Computed values

We ran PBE0-D3(BJ) on the gas-phase reaction CrO2(OtBu)2 → CrO2(OtBu) + OtBu and found that its interatomic distance from chromium to the oxygen atom of the leaving ligand in the reactant is 1.725 Å, its total Wiberg-Mayer bond order to the dissociating ligand is 0.89, its relaxed force constant of the bond that breaks is 422 N/m, its atoms-in-molecules (AIM) charge on the leaving ligand in the reactant is -0.39 e and its D_e to unrelaxed fragments is 336 kJ mol⁻¹. When the gas-phase reaction CrO2(OH)2 → CrO2(OH) + OH is calculated with PBE0-D3(BJ), the interatomic distance from chromium to the oxygen atom of the leaving ligand in the reactant is 1.742 Å, the total Wiberg-Mayer bond order to the dissociating ligand is 0.88, the relaxed force constant of the bond that breaks is 432 N/m, the atoms-in-molecules (AIM) charge on the leaving ligand in the reactant is -0.44 e and the D_e to unrelaxed fragments is 359 kJ mol⁻¹.